Computed values

alpha-Al2O3 (R-3c), C on Al's site next to a vacancy of O, net spin 0 μB at charge +3 and 1 μB at charge +2, in a metastable form at charge +3 by DD-r2SCAN (remark: one charge is never the lowest (negative U); such values missed their lab check) -> Franck–Condon shift d$_{FC}$ in charge state +3, from the geometry of charge state +2 2.56 eV, Huang–Rhys factor for lattice relaxation after the charge-state change +2 → +3, evaluated in charge state +3 33, ħω_eff, charge state q = +3, along the +3/+2 configuration coordinate 73 meV, Franck–Condon shift d$_{FC}$ in charge state +2, from the geometry of charge state +3 2.55 eV, Huang–Rhys factor for lattice relaxation after the charge-state change +3 → +2, evaluated in charge state +2 31, ħω_eff, charge state q = +2, along the +3/+2 configuration coordinate 80 meV